Calculated properties

According to r²SCAN+U+rVV10, FeCl2F [Cc] has an E_f of -1.45 eV/atom.

At the DFT (r2SCAN) level, BaMg2F6 [Fm-3m, No. 225] shows a calculated minimum vertical gap between the valence and conduction bands of 8.30 eV.

According to DFT (r2SCAN), CoBe [Pm-3m, No. 221] has a largest site-resolved magnetic moment of 0.52 μ_B, a μ_0M of 0.32 T and an absolute spin polarisation at the Fermi level of 64 %.

According to hybrid DFT (HSE06), calcium metagermanate (CaGeO3) [R-3, No. 148] has a calculated band gap E_g of 5.82 eV.

At the r²SCAN+U fit to orders level, BiCo2F9 [C2] shows a spin-wave bandwidth (total-energy mapping method) of 34 meV, a Curie-Weiss temperature from energy mapping of -259 K, a magnon velocity v_m by energy-mapping analysis of 11.1 km s⁻¹ and a MFA antiferromagnetic transition temperature T_N by energy-mapping analysis of 259 K.

According to DFT (r2SCAN), KBaRuH7 [P-421m, No. 113] has a crystal density of 3.34 g/cc, a decomposition energy (negative if stable) of -22 meV per atom and an atomization energy per atom of 3.00 eV/atom.

According to DFT (r2SCAN), MnPt(CN)3 [P-1] has a cell volume per atom of 14.4 Å3/atom.

At the DFT-PBE level, Na2PtAs2 [Cmcm, No. 63] shows a cell volume per atom of 23.1 Å3/atom.

According to r²SCAN+rVV10, Cs5SeI3 [P63/mcm] has a cell volume per atom of 52.7 Å3/atom.

At the hybrid DFT (HSE06) level, potassium tetrabromoplatinate(II) (K2PtBr4) [P4/mmm, No. 123] shows a calculated band gap E_g of 2.75 eV.

According to hybrid DFT (HSE06), KSiBO4 [C2, No. 5] has a calculated minimum vertical gap between the valence and conduction bands of 6.90 eV, a crystal density of 2.79 g/cc and a decomposition energy (negative if stable) of 18 meV per atom.

According to r²SCAN+U, K3Mn2Sc2F13 [I4/mmm, No. 139] has an E_f of -3.51 eV/atom.